Relaxed structures from a DFT study of these cases:
- C on O's site with added F near the interface of amorphous SiO2 on amorphous InGaZnO4
- C on O's site near the interface of amorphous SiO2 on amorphous InGaZnO4

They can include metastable forms and reference structures, such as a clean host or a free molecule. Learned potentials proposed many of the starting structures, and made any amorphous part.

A periodic cell (CGa20In20O149Si35Zn20, charge +4), relaxed in r2SCAN:
245
Lattice="11 0 0 0 11 0 0 0 26.3236" pbc="T T T"
O 6.875 4.416 0.008
O 7.464 9.813 0.162
Si 9.135 10.057 0.235
O 6.583 1.793 0.348
O 4.542 10.169 0.367
O 4.584 3.724 0.548
Zn 0.462 5.697 0.456
O 1.542 7.384 0.539
Zn 8.686 2.111 0.637
Ga 6.154 0.067 0.671
O 2.093 2.459 0.706
O 1.84 10.341 0.82
In 5.403 5.728 0.864
O 9.564 5.899 0.929
O 9.974 8.902 1.02
O 6.562 7.427 1.194
O 9.134 0.342 1.25
In 8.613 7.425 1.788
Ga 0.887 8.702 1.83
Zn 2.969 3.868 1.899
O 9.05 3.276 2.121
O 1.083 4.717 2.146
In 1.795 0.991 2.167
O 6.138 10.891 2.543
O 4.278 5.42 2.64
Zn 4.607 9.382 2.564
Ga 10.686 3.632 2.799
O 2.667 8.468 2.796
Zn 8.094 10.662 2.943
O 6.05 2.987 3.051
O 10.917 7.502 3.071
O 3.488 10.923 3.191
O 0.386 2.006 3.308
O 0.646 10.182 3.264
O 3.095 2.521 3.404
O 8.231 8.769 3.374
Zn 7.891 2.702 3.481
In 4.938 1.377 3.608
Zn 3.586 6.973 3.615
Ga 5.603 4.635 3.72
O 7.097 5.728 3.696
Zn 0.808 5.935 3.756
Ga 2.286 9.833 4.118
O 8.546 1 4.322
Zn 6.832 7.604 4.317
O 5.046 8.254 4.251
O 10.33 4.623 4.411
In 10.705 0.598 4.702
In 9.894 8.312 4.703
O 2.369 6.153 4.917
Ga 2.662 2.127 5.201
In 8.412 5.243 5.335
O 1.801 0.473 5.398
O 7.392 3.399 5.439
O 4.848 4.586 5.389
O 6.867 10.33 5.635
O 4.447 1.663 5.693
O 8.297 7.293 5.678
O 2.635 8.946 5.686
O 9.993 9.987 5.917
O 1.957 3.564 6.139
Zn 0.012 3.807 6.12
O 0.058 7.095 6.087
Ga 3.228 4.978 6.238
Zn 4.633 8.564 6.202
In 8.31 1.774 6.335
O 10.396 1.968 6.31
Ga 1.838 7.428 6.412
C 7.464 9.783 6.428
Ga 5.736 3.563 6.71
O 9.525 4.807 7.159
O 6.005 7.575 7.183
In 2.184 10.471 7.307
O 6.366 1.777 7.417
O 3.111 6.464 7.37
Ga 4.7 0.893 7.545
O 4.344 10.055 7.482
Ga 10.208 6.487 7.638
O 6.729 4.837 7.68
Zn 10.514 9.405 7.729
O 4.093 3.972 7.761
Ga 7.516 8.232 7.92
O 2.945 1.343 8.018
O 1.439 8.554 8.046
Zn 10.667 1.671 8.34
O 9.291 7.966 8.277
O 8.706 2.165 8.402
O 0.459 10.939 8.445
Ga 2.653 3.073 8.548
Zn 5.4 6.21 8.49
Ga 8.069 3.995 8.648
O 0.541 5.995 8.789
O 0.797 3.202 8.884
Ga 6.951 1.394 9.379
In 2.313 7.025 9.416
O 7.042 9.166 9.448
O 5.209 0.66 9.475
O 4.38 7.616 9.557
In 4.916 9.577 9.745
Ga 10.886 4.567 9.775
O 6.867 3.18 9.922
O 9.043 4.997 9.856
Zn 1.013 9.782 10.175
O 3.379 3.04 10.322
O 6.151 5.81 10.534
Zn 5.183 3.865 10.626
O 2.958 10.169 10.646
O 3.342 5.643 10.666
O 7.752 0.629 10.831
O 10.334 10.426 10.814
In 8.426 9.582 11.018
In 3.149 1.138 11.07
O 1.419 8.075 11.105
Ga 7.923 5.796 11.227
O 9.8 2.598 11.379
O 0.544 4.992 11.42
Ga 4.711 6.715 11.388
Zn 2.369 4.253 11.566
O 8.838 7.333 11.63
Ga 10.592 0.972 11.84
In 7.79 2.507 11.912
O 1.299 1.677 11.956
O 4.823 8.522 12.039
O 5.647 2.491 12.157
In 0.252 6.928 12.429
O 7.659 4.558 12.57
Zn 10.479 3.921 12.681
In 2.768 8.934 12.82
O 7.633 9.509 12.945
O 3.596 1.158 13.118
O 4.617 5.678 13.094
O 9.93 0.111 13.382
O 2.256 6.872 13.402
Si 5.128 1.591 13.473
O 2.471 4.174 13.49
O 5.954 0.196 13.579
Zn 8.527 7.859 13.594
O 10.412 8.446 13.618
Ga 5.8 9.223 13.564
O 10.182 5.602 13.667
O 1.378 10.202 13.688
Si 3.163 5.608 13.934
Zn 7.915 0.169 14.014
In 1.885 2.093 14.049
O 8.215 2.107 14.049
In 6.112 4.33 14.03
O 10.837 2.726 14.136
Si 10.842 9.937 14.104
O 6.63 7.723 14.397
O 4.114 9.238 14.516
O 5.239 2.616 14.681
Si 9.468 2.593 15.012
Si 9.762 5.522 15.242
O 9.07 4.085 15.519
O 3.474 5.667 15.503
O 8.678 6.737 15.469
O 6.423 5.36 15.687
Si 7.022 6.818 15.706
O 10.365 10.066 15.661
O 2.111 2.087 16.011
O 0.066 5.713 16.141
Si 4.059 9.724 16.1
O 9.744 1.583 16.228
O 5.413 10.598 16.246
O 7.904 10.818 16.405
O 2.754 10.583 16.459
Si 9.525 0.033 16.655
O 4.407 3.74 17.035
Si 3.615 5.129 17.04
O 6.64 7.553 17.074
O 4.179 8.494 17.123
Si 2.47 1.041 17.164
Si 6.514 0.197 17.253
O 6.313 1.794 17.399
O 2.112 4.988 17.634
Si 0.593 5.537 17.66
Si 5.236 7.546 17.907
O 3.796 1.438 18.028
Si 4.971 2.552 17.955
O 4.495 6.123 17.971
O 1.256 0.933 18.219
O 9.921 10.763 18.177
O 0.544 7.014 18.322
O 10.602 4.541 18.471
O 6.454 10.523 18.724
Si 10.91 0.72 19.062
O 10.05 2.075 19.278
O 5.364 3.166 19.407
O 5.688 8.089 19.364
Si 10.347 3.581 19.749
O 2.568 8.068 19.685
Si 1.095 7.395 19.783
Si 5.814 9.622 19.913
O 4.282 9.984 20.325
O 3.13 4.174 20.351
O 0.263 0.056 20.479
O 0.115 8.431 20.548
Si 4.694 3.944 20.638
O 1.212 6.039 20.648
O 0.675 3.489 20.66
O 9.13 4.15 20.692
O 5.319 5.421 20.918
Si 3.302 8.839 20.913
Si 1.757 4.59 21.068
O 6.642 9.746 21.29
Si 0.579 9.757 21.369
O 4.071 7.709 21.822
O 2.146 9.588 21.765
O 4.865 3.071 21.994
Si 5.033 6.447 22.13
Si 8.797 3.985 22.258
O 7.452 3.141 22.519
O 6.492 7.011 22.561
O 1.942 4.637 22.671
O 5.99 0.882 22.785
O 10.788 9.895 22.761
Si 6.66 10.411 22.779
Si 6.028 2.475 22.928
O 10.08 3.322 22.995
O 8.606 5.44 23.068
O 8.24 10.685 23.057
O 8.896 8.142 23.202
Si 7.885 6.896 23.333
O 4.366 5.575 23.377
Si 9.399 9.677 23.497
Si 2.926 4.976 23.877
O 5.989 9.516 23.948
O 5.691 2.881 24.474
Si 10.535 3.249 24.541
O 0.721 2.179 24.782
O 2.946 3.592 24.764
O 2.301 6.209 24.767
O 7.541 6.809 24.94
O 2.767 8.997 25.121
O 9.692 10.055 25.065
O 2.974 0.81 25.222
O 10.856 4.737 25.159
O 9.128 2.922 25.333
Si 2.221 2.278 25.404
In 8.698 5.083 25.583
In 6.115 8.314 25.564
Si 2.716 7.463 25.698
Si 5.865 3.147 26.041
Si 3.007 10.362 25.978
O 4.286 7.195 26.139

A periodic cell (CGa20In20O149Si35Zn20, charge +1, net moment 1 μB), relaxed in r2SCAN:
245
Lattice="11 0 0 0 11 0 0 0 26.3236" pbc="T T T"
Si 9.295 10.065 0.146
O 7.597 9.94 0.242
O 4.666 10.242 0.21
O 6.684 1.848 0.398
Zn 0.459 5.729 0.517
O 1.547 7.422 0.509
O 9.734 0.52 0.574
Zn 8.816 2.135 0.608
O 4.613 3.701 0.555
Ga 6.238 0.121 0.735
O 2.111 2.466 0.702
O 1.961 10.352 0.78
In 5.391 5.752 0.896
O 9.561 5.971 0.938
O 6.617 7.434 1.157
O 9.987 8.984 1.167
Zn 2.962 3.858 1.929
In 8.626 7.479 1.87
Ga 0.886 8.684 1.869
In 1.748 0.953 2.123
O 9.046 3.285 2.137
O 1.072 4.714 2.162
O 6.064 10.847 2.571
O 4.274 5.387 2.652
Zn 4.611 9.341 2.671
Ga 10.69 3.609 2.835
O 2.664 8.44 2.815
O 6.044 2.949 3.088
O 10.932 7.446 3.076
O 0.671 10.186 3.197
O 3.469 10.915 3.193
O 0.408 1.992 3.312
O 3.084 2.537 3.43
Zn 7.881 2.572 3.463
O 8.148 8.555 3.59
Zn 7.665 10.378 3.57
In 4.901 1.363 3.681
Zn 3.602 6.953 3.661
Ga 5.573 4.588 3.764
Zn 0.813 5.893 3.845
O 7.047 5.677 3.867
Ga 2.261 9.834 4.122
O 8.578 0.914 4.174
O 5.07 8.173 4.243
O 10.389 4.532 4.483
In 10.651 0.583 4.673
In 9.931 8.207 4.748
Zn 6.821 7.455 4.8
O 2.41 6.109 4.943
Ga 2.602 2.121 5.194
In 8.439 5.005 5.343
O 1.751 0.468 5.377
O 4.801 4.495 5.434
O 6.647 10.162 5.534
O 7.367 3.193 5.565
O 4.358 1.614 5.731
O 2.665 8.955 5.687
O 8.547 7.021 5.851
O 10.18 9.902 5.861
O 0.137 7.032 6.08
Zn 4.743 8.825 6.119
O 10.295 1.901 6.337
O 1.953 3.516 6.266
Zn 10.961 3.722 6.297
Ga 3.219 4.96 6.29
In 8.209 1.441 6.448
Ga 1.871 7.442 6.445
C 7.425 10.366 6.5
Ga 5.755 3.55 6.753
O 6.123 7.72 6.998
O 9.482 4.765 7.259
In 2.097 10.477 7.274
O 3.022 6.39 7.436
Ga 9.986 6.591 7.504
Ga 4.572 0.934 7.586
O 6.163 1.852 7.614
O 4.294 10.098 7.561
O 6.676 4.899 7.69
Ga 7.499 8.755 7.749
Zn 10.491 9.432 7.739
O 4.072 3.903 7.873
O 2.816 1.305 8.046
O 1.45 8.597 8.059
O 9.193 8.117 8.287
Zn 10.494 1.656 8.399
Ga 2.453 3.045 8.434
O 8.578 2.207 8.489
Zn 5.687 6.541 8.479
O 0.393 10.966 8.491
Ga 8.026 4.022 8.633
O 0.62 3.27 8.764
O 0.366 6.166 8.761
In 2.274 6.991 9.393
Ga 6.758 1.502 9.466
O 4.323 7.662 9.52
O 6.916 9.252 9.46
O 5.012 0.722 9.672
Ga 10.817 4.685 9.68
Zn 4.855 4.109 9.847
In 4.814 9.618 9.787
O 6.655 3.326 9.94
O 8.979 4.94 9.928
Zn 0.98 9.774 10.141
O 3.161 3.031 10.229
O 6.292 6.163 10.441
O 3.499 5.558 10.56
O 2.872 10.159 10.764
O 7.667 0.723 10.854
In 8.375 9.649 10.896
O 10.307 10.415 10.861
In 3.2 1.158 11.046
O 1.395 8.043 11.074
Ga 7.945 5.872 11.224
O 0.565 5.008 11.335
Ga 4.762 6.745 11.344
O 9.783 2.571 11.425
Zn 2.383 4.271 11.522
O 8.974 7.338 11.646
Ga 10.586 0.96 11.866
In 7.751 2.67 11.85
O 1.3 1.641 11.982
O 4.789 8.537 12.037
O 5.702 2.498 12.337
In 0.152 6.942 12.351
Zn 10.586 3.883 12.633
O 7.602 4.668 12.578
In 2.724 8.953 12.768
O 7.587 9.502 12.815
O 3.617 1.115 13.117
O 4.572 5.748 13.077
O 9.934 0.091 13.424
O 2.196 6.888 13.383
O 2.464 4.186 13.454
Zn 8.52 7.92 13.55
Ga 5.774 9.222 13.543
Si 5.131 1.554 13.563
O 10.224 5.541 13.641
O 5.952 0.151 13.69
O 10.411 8.424 13.683
Zn 7.927 0.215 13.756
O 1.373 10.19 13.751
In 5.97 4.257 13.909
Si 3.118 5.641 13.901
In 1.906 2.064 14.02
O 8.22 2.124 14.009
O 10.857 2.71 14.147
Si 10.841 9.915 14.15
O 6.661 7.777 14.393
O 4.09 9.221 14.519
O 5.139 2.57 14.791
Si 9.465 2.572 14.984
Si 9.759 5.484 15.194
O 8.661 6.681 15.424
O 9.085 4.055 15.529
O 6.362 5.334 15.547
O 3.425 5.654 15.485
Si 7.008 6.765 15.634
O 10.367 10.044 15.707
O 2.105 2.053 15.995
O 0.05 5.704 16.122
Si 4.049 9.701 16.092
O 9.712 1.562 16.216
O 5.383 10.587 16.293
O 2.739 10.544 16.487
O 7.894 10.77 16.479
Si 9.5 0.019 16.661
Si 3.593 5.12 17.017
O 6.638 7.453 17.042
O 4.393 3.741 17.061
O 4.188 8.464 17.107
Si 2.468 1.02 17.15
Si 6.51 0.183 17.264
O 6.314 1.784 17.402
O 2.092 4.963 17.628
Si 0.576 5.522 17.63
Si 4.966 2.532 17.941
Si 5.245 7.513 17.878
O 3.791 1.42 18.015
O 4.462 6.112 17.965
O 1.266 0.937 18.226
O 9.927 10.761 18.186
O 0.55 7.005 18.288
O 10.582 4.547 18.466
O 6.455 10.534 18.75
Si 10.916 0.715 19.055
O 10.057 2.071 19.273
O 5.714 8.075 19.331
O 5.361 3.106 19.412
O 2.584 8.092 19.626
Si 10.332 3.581 19.738
Si 1.127 7.388 19.735
Si 5.846 9.597 19.913
O 4.319 9.958 20.342
O 3.12 4.059 20.388
O 0.27 0.049 20.475
O 0.141 8.415 20.502
O 1.292 6.035 20.595
O 0.654 3.508 20.656
Si 4.694 3.867 20.652
O 9.106 4.124 20.676
O 5.28 5.366 20.879
Si 3.313 8.819 20.884
Si 1.764 4.575 21.07
Si 0.592 9.735 21.341
O 6.695 9.726 21.276
O 2.16 9.575 21.73
O 4.039 7.655 21.772
O 4.912 3.01 22.009
Si 5.008 6.399 22.091
Si 8.801 3.949 22.253
O 7.495 3.044 22.502
O 6.465 6.963 22.474
O 1.923 4.665 22.671
O 10.805 9.83 22.731
O 6.039 0.824 22.818
Si 6.72 10.357 22.785
O 8.891 8.039 22.882
Si 6.069 2.419 22.96
O 10.124 3.362 22.974
O 8.543 5.39 23.026
O 8.3 10.607 23.098
Si 7.857 6.865 23.241
O 4.365 5.535 23.339
Si 9.411 9.491 23.422
Si 2.915 5.004 23.88
O 6.052 9.411 23.9
O 5.744 2.84 24.497
Si 10.55 3.351 24.54
O 2.338 6.278 24.722
O 0.723 2.263 24.777
O 2.953 3.632 24.767
O 7.589 6.889 24.854
O 9.666 9.477 25.011
O 10.896 4.836 25.14
O 2.829 9.029 25.08
O 2.978 0.855 25.156
O 9.118 3.077 25.298
Si 2.224 2.31 25.404
In 8.698 5.184 25.598
In 6.186 8.394 25.635
Si 2.742 7.51 25.694
Si 3.094 10.407 25.927
Si 5.915 3.165 26.067
O 4.301 7.224 26.158
O 6.858 4.495 26.288

A periodic cell (CGa20In20O149Si35Zn20, charge +4), relaxed in r2SCAN:
245
Lattice="11 0 0 0 11 0 0 0 26.3236" pbc="T T T"
O 6.89 4.434 0.012
O 7.487 9.845 0.158
Si 9.166 10.085 0.203
Zn 0.534 5.679 0.338
O 6.55 1.831 0.366
O 4.579 3.811 0.548
O 4.456 10.257 0.512
Ga 6.156 0.083 0.639
Zn 8.703 2.159 0.647
O 2.086 2.589 0.628
O 1.64 7.353 0.583
O 9.667 5.982 0.843
In 5.482 5.762 0.931
O 1.759 10.388 0.892
O 10.031 8.967 1.032
O 6.726 7.396 1.144
O 9.168 0.391 1.179
Ga 0.849 8.608 1.769
Zn 3.014 4.024 1.863
In 8.726 7.42 1.876
O 9.073 3.45 2.032
In 1.929 1.178 2.097
O 1.16 4.832 2.092
O 6.139 0.014 2.525
Zn 4.515 9.591 2.553
Ga 10.735 3.761 2.69
O 4.332 5.586 2.695
Zn 8.121 10.77 2.941
O 0.35 2.052 3.048
O 6.074 3.212 3.041
O 10.789 7.49 3.009
O 2.365 8.649 2.962
O 3.377 0.044 3.217
O 3.129 2.679 3.343
Zn 7.916 2.884 3.409
O 8.254 8.88 3.375
In 4.971 1.535 3.478
Zn 3.543 7.168 3.574
O 7.181 5.935 3.703
Zn 0.879 6.061 3.732
Ga 5.681 4.833 3.809
O 5.04 8.43 4.075
O 0.189 10.065 4.079
O 8.588 1.185 4.173
O 10.449 4.735 4.326
Zn 6.852 7.795 4.34
Ga 2.108 10.062 4.295
In 10.711 0.99 4.705
In 9.928 8.512 4.691
O 2.391 6.362 4.925
Ga 2.776 2.27 5.197
O 1.776 0.738 5.324
In 8.605 5.397 5.284
O 7.423 3.699 5.41
O 4.542 1.732 5.513
O 4.889 4.844 5.474
O 8.377 7.419 5.712
O 2.705 9.193 5.808
Zn 4.714 8.883 5.992
O 2.092 3.739 6.126
Zn 0.165 4.076 6.139
O 0.1 7.416 6.093
O 10.307 2.35 6.179
In 8.208 1.989 6.264
Ga 3.247 5.222 6.271
O 8.298 9.88 6.269
Ga 1.867 7.697 6.48
Ga 5.825 3.978 6.825
C 8.126 10.951 6.945
O 6.019 7.85 6.976
O 9.723 5.062 7.104
Ga 4.843 1.152 7.346
O 4.539 10.32 7.302
O 6.303 2.263 7.41
O 2.949 6.58 7.448
Ga 7.733 8.375 7.431
Ga 10.334 6.715 7.665
In 2.271 10.626 7.661
O 0.253 0.14 7.827
O 3.078 1.571 7.791
O 4.169 4.184 7.937
O 6.845 5.149 7.861
Zn 10.66 1.887 8.141
O 1.492 8.7 8.198
O 7.791 10.819 8.157
O 9.357 8.115 8.309
O 8.751 2.408 8.424
Ga 2.662 3.186 8.525
Zn 10.67 9.527 8.644
Zn 5.877 6.788 8.706
O 0.814 3.371 8.768
Ga 8.021 4.077 8.802
O 0.502 6.235 8.996
Ga 7.276 1.366 9.343
O 6.984 8.611 9.335
In 5.072 9.621 9.276
O 5.497 0.69 9.382
In 2.353 7.194 9.508
O 4.396 7.741 9.655
Ga 10.904 4.665 9.768
Zn 5.043 4.236 9.902
O 3.055 10.483 9.899
O 6.799 3.185 9.986
O 9.06 5.005 9.974
O 3.394 3.024 10.284
O 10.327 10.054 10.509
O 3.396 5.647 10.613
O 6.173 5.931 10.612
In 8.363 9.227 10.809
O 8.115 0.573 10.86
In 3.94 1.122 10.871
Zn 1.402 10.098 10.978
Ga 7.907 5.716 11.34
O 9.791 2.578 11.406
O 0.635 4.909 11.416
O 1.585 8.182 11.411
Ga 10.206 0.755 11.506
Ga 4.668 6.705 11.496
Zn 2.51 4.221 11.576
O 1.09 0.881 11.747
O 8.937 7.193 11.69
In 7.725 2.546 11.923
O 5.694 1.8 12.068
In 0.175 6.802 12.382
O 4.572 8.347 12.362
Zn 10.744 3.715 12.724
O 7.46 4.505 12.652
O 7.42 9.277 12.682
O 3.59 0.785 12.969
O 4.455 5.534 13.144
O 9.817 10.797 13.144
In 2.663 8.582 13.353
Si 5.09 1.256 13.509
O 2.362 3.94 13.462
O 10.169 5.392 13.621
O 2.037 6.601 13.594
Zn 8.473 7.814 13.603
Zn 7.851 10.993 13.577
O 10.385 8.245 13.692
Ga 5.696 9.03 13.716
In 1.697 1.333 13.837
O 8.185 1.884 13.948
O 1.268 10.077 13.936
O 5.9 10.902 13.928
Si 3.009 5.34 14.002
O 10.836 2.386 14.107
In 5.924 4.255 14.101
Si 10.674 9.777 14.108
O 5.162 2.454 14.545
O 6.723 7.708 14.569
O 4.05 9.015 14.838
Si 9.422 2.365 14.933
Si 9.76 5.311 15.195
O 9.057 3.87 15.413
O 3.429 5.473 15.546
O 8.696 6.522 15.509
O 10.064 9.932 15.594
O 2.317 1.66 15.713
O 6.366 5.273 15.724
Si 7.072 6.681 15.815
O 0.071 5.474 16.104
O 9.589 1.418 16.213
Si 3.985 9.529 16.406
O 5.252 10.498 16.52
O 7.773 10.628 16.668
Si 9.363 10.892 16.698
O 2.619 10.283 16.779
O 4.367 3.582 17.017
Si 2.427 0.889 17.105
Si 3.601 4.984 17.095
O 6.695 7.35 17.224
O 4.201 8.286 17.378
Si 6.421 0.076 17.451
O 6.242 1.68 17.536
Si 0.558 5.385 17.643
O 2.097 4.886 17.698
O 1.117 1.107 18.02
Si 4.874 2.427 18.009
O 3.678 1.341 18.052
O 4.538 5.908 18.053
Si 5.299 7.33 18.073
O 9.969 10.633 18.155
O 0.447 6.88 18.271
O 10.58 4.38 18.452
O 6.376 10.435 18.935
Si 10.914 0.67 18.981
O 9.983 1.946 19.335
O 5.207 3.084 19.453
O 5.735 7.918 19.525
Si 0.937 7.301 19.747
O 2.445 7.901 19.702
Si 10.309 3.462 19.755
Si 5.731 9.472 20.05
O 4.169 9.799 20.344
O 0.46 10.987 20.328
O 3.056 4.266 20.416
O 10.981 8.399 20.458
O 9.067 4.056 20.64
O 0.634 3.406 20.688
Si 4.602 3.914 20.675
O 0.966 5.969 20.657
O 5.343 5.34 20.946
Si 3.176 8.67 20.93
Si 1.641 4.581 21.102
Si 0.51 9.701 21.285
O 6.491 9.651 21.459
O 3.971 7.569 21.837
O 2.022 9.395 21.803
O 4.748 3.039 22.034
Si 5.013 6.377 22.138
Si 8.725 3.941 22.205
O 7.364 3.124 22.49
O 6.435 7.014 22.585
O 10.634 9.985 22.603
O 1.852 4.703 22.701
O 5.884 0.878 22.838
Si 5.946 2.474 22.945
O 8.58 5.429 22.931
Si 6.538 10.405 22.892
O 10.002 3.275 22.954
O 8.853 8.142 23.105
O 8.117 10.676 23.167
Si 7.882 6.865 23.254
O 4.362 5.511 23.387
Si 9.33 9.673 23.45
Si 2.906 4.966 23.868
O 5.855 9.576 24.107
O 5.662 2.909 24.492
Si 10.501 3.24 24.484
O 0.691 2.169 24.726
O 2.947 3.555 24.689
O 2.348 6.195 24.821
O 7.607 6.77 24.873
O 9.707 9.963 25.024
O 10.858 4.73 25.074
O 2.76 9.011 25.197
O 2.916 0.801 25.253
O 9.111 2.941 25.317
Si 2.187 2.288 25.351
In 8.72 5.092 25.605
In 6.243 8.256 25.569
Si 2.796 7.462 25.728
Si 5.853 3.192 26.049
Si 2.95 10.38 26.052
O 4.362 7.222 26.168

A periodic cell (CGa20In20O149Si35Zn20, charge +4), relaxed in r2SCAN:
245
Lattice="11 0 0 0 11 0 0 0 26.3236" pbc="T T T"
O 7.463 9.825 0.171
Si 9.14 10.069 0.222
O 6.551 1.809 0.362
Zn 0.508 5.7 0.382
O 4.437 10.261 0.519
O 4.563 3.759 0.567
O 1.588 7.381 0.586
Ga 6.141 0.069 0.658
Zn 8.683 2.141 0.679
O 2.057 2.583 0.676
In 5.425 5.74 0.88
O 9.638 5.919 0.931
O 1.741 10.399 0.908
O 10.003 8.936 1.026
O 6.689 7.356 1.124
O 9.137 0.364 1.219
Ga 0.834 8.66 1.82
Zn 2.979 3.996 1.908
In 8.691 7.403 1.88
In 1.872 1.155 2.137
O 9.05 3.392 2.099
O 1.133 4.838 2.133
Zn 4.482 9.557 2.541
O 6.122 10.997 2.542
Ga 10.699 3.783 2.739
O 4.312 5.544 2.668
O 2.465 8.617 2.899
O 6.077 3.169 3.047
Zn 8.092 10.733 2.964
O 0.357 2.094 3.13
O 10.802 7.524 3.055
O 3.376 0.048 3.242
O 3.099 2.655 3.406
O 8.22 8.832 3.353
In 4.954 1.52 3.498
Zn 7.91 2.838 3.493
Zn 3.558 7.128 3.551
O 7.18 5.888 3.708
Ga 5.673 4.808 3.755
Zn 0.85 6.073 3.773
O 0.331 10.119 3.797
O 5.048 8.395 4.074
O 8.554 1.118 4.275
Zn 6.852 7.76 4.341
Ga 2.152 10.006 4.258
O 10.415 4.758 4.379
In 10.762 0.945 4.729
In 9.934 8.549 4.71
O 2.42 6.319 4.914
Ga 2.773 2.233 5.26
In 8.545 5.37 5.342
O 7.489 3.578 5.434
O 4.922 4.775 5.443
O 1.801 0.663 5.477
O 4.568 1.765 5.552
O 8.271 7.372 5.778
O 2.693 9.115 5.764
O 0.109 7.278 6.049
Zn 4.7 8.834 5.969
C 8.952 10.026 6.077
O 10.398 2.374 6.213
O 2.126 3.723 6.197
Zn 0.175 4.113 6.162
Ga 3.289 5.199 6.221
In 8.316 1.836 6.321
O 7.718 10.002 6.432
O 9.645 0 6.499
Ga 1.864 7.635 6.479
Ga 5.895 3.823 6.726
O 5.883 7.76 7.063
O 9.667 5.033 7.197
O 6.44 2.08 7.345
O 4.495 10.277 7.271
Ga 4.886 1.085 7.351
O 2.99 6.53 7.45
Ga 7.599 8.32 7.469
Ga 10.281 6.745 7.648
In 2.299 10.643 7.604
O 6.866 5.059 7.745
O 3.161 1.588 7.84
O 4.305 4.179 7.947
O 1.481 8.705 8.128
Zn 10.764 1.916 8.169
O 9.341 8.203 8.209
O 8.776 2.301 8.397
O 0.549 0.264 8.488
Ga 2.729 3.227 8.507
Zn 5.465 6.467 8.451
Ga 8.143 4.094 8.669
Zn 10.675 9.566 8.692
O 0.884 3.462 8.763
O 0.46 6.322 8.995
O 7.089 9.047 9.204
In 5.069 9.581 9.243
O 5.536 0.689 9.301
Ga 7.237 1.454 9.379
In 2.32 7.244 9.514
O 4.41 7.696 9.614
Ga 10.939 4.727 9.753
O 6.889 3.228 9.944
Zn 5.133 4.159 9.942
O 3.159 10.433 9.928
O 9.08 4.985 9.951
O 3.46 3.053 10.288
O 6.135 5.897 10.531
O 3.318 5.697 10.607
O 10.319 10.016 10.591
O 8.13 0.594 10.773
In 3.953 1.121 10.839
In 8.349 9.298 10.845
Zn 1.419 10.16 10.879
Ga 7.874 5.708 11.264
O 9.822 2.572 11.422
O 0.631 4.945 11.415
Ga 4.657 6.71 11.436
O 1.579 8.229 11.384
Ga 10.257 0.758 11.507
Zn 2.514 4.237 11.561
O 8.867 7.204 11.647
O 1.132 0.903 11.748
In 7.775 2.551 11.939
O 5.735 1.785 12.016
O 4.594 8.357 12.318
In 0.18 6.832 12.371
O 7.446 4.517 12.606
Zn 10.778 3.74 12.73
O 7.43 9.321 12.714
O 3.61 0.812 12.941
O 4.445 5.552 13.108
O 9.818 10.845 13.161
In 2.674 8.619 13.298
O 2.343 3.974 13.447
Si 5.111 1.276 13.47
O 10.175 5.42 13.617
O 2.04 6.641 13.58
Zn 8.455 7.795 13.571
O 10.359 8.273 13.647
Zn 7.864 0.004 13.684
Ga 5.697 9.045 13.694
In 1.713 1.335 13.833
O 1.266 10.085 13.932
O 5.9 10.925 13.931
O 8.197 1.909 13.965
Si 3.004 5.372 13.98
O 10.857 2.41 14.111
In 5.921 4.3 14.069
Si 10.67 9.793 14.094
O 5.176 2.489 14.485
O 6.704 7.7 14.542
O 4.051 9.037 14.803
Si 9.446 2.387 14.94
Si 9.767 5.337 15.191
O 9.076 3.892 15.417
O 3.437 5.484 15.523
O 8.694 6.545 15.492
O 10.055 9.931 15.582
O 2.316 1.672 15.712
O 6.38 5.274 15.714
Si 7.068 6.691 15.798
O 0.069 5.506 16.11
O 9.613 1.426 16.209
Si 3.986 9.534 16.378
O 5.256 10.497 16.511
O 7.773 10.657 16.642
Si 9.369 10.9 16.69
O 2.624 10.291 16.758
O 4.363 3.585 16.997
Si 2.428 0.892 17.1
Si 3.601 4.99 17.073
O 6.688 7.366 17.203
O 4.191 8.281 17.341
Si 6.419 0.085 17.442
O 6.235 1.688 17.532
Si 0.559 5.395 17.647
O 2.098 4.894 17.68
O 1.121 1.09 18.022
O 3.678 1.348 18.047
Si 4.868 2.439 18.003
O 4.54 5.911 18.033
Si 5.291 7.337 18.05
O 9.964 10.631 18.149
O 0.449 6.883 18.289
O 10.586 4.384 18.456
O 6.383 10.436 18.923
Si 10.911 0.665 18.98
O 9.985 1.946 19.32
O 5.197 3.108 19.443
O 5.724 7.924 19.503
O 2.447 7.897 19.717
Si 10.307 3.459 19.755
Si 0.938 7.3 19.765
Si 5.731 9.474 20.038
O 4.17 9.804 20.337
O 0.439 10.986 20.336
O 3.047 4.274 20.425
O 10.983 8.399 20.477
O 9.062 4.035 20.646
O 0.627 3.401 20.695
Si 4.595 3.924 20.678
O 0.959 5.967 20.675
Si 3.179 8.679 20.935
O 5.332 5.351 20.963
Si 1.632 4.577 21.115
Si 0.508 9.705 21.299
O 6.492 9.642 21.447
O 2.026 9.412 21.804
O 3.974 7.585 21.85
O 4.746 3.038 22.027
Si 8.718 3.944 22.212
Si 5.002 6.382 22.16
O 7.355 3.132 22.512
O 6.423 7.013 22.622
O 10.641 9.982 22.626
O 1.838 4.685 22.715
O 5.88 0.872 22.818
Si 5.936 2.467 22.945
O 8.58 5.444 22.902
Si 6.539 10.401 22.88
O 9.987 3.285 22.983
O 8.843 8.153 23.12
O 8.118 10.684 23.148
Si 7.885 6.865 23.264
O 4.338 5.516 23.403
Si 9.325 9.684 23.461
Si 2.877 4.983 23.887
O 5.863 9.573 24.1
O 5.629 2.878 24.494
Si 10.484 3.253 24.515
O 2.918 3.59 24.742
O 0.678 2.189 24.758
O 2.308 6.227 24.811
O 7.623 6.762 24.886
O 9.68 9.991 25.038
O 10.83 4.749 25.106
O 2.729 9.034 25.204
O 2.902 0.824 25.281
Si 2.169 2.308 25.392
O 9.104 2.94 25.358
In 8.701 5.086 25.65
In 6.227 8.244 25.561
Si 2.747 7.484 25.735
Si 5.834 3.159 26.051
Si 2.932 10.396 26.066
O 4.318 7.231 26.163
O 6.856 4.418 26.319
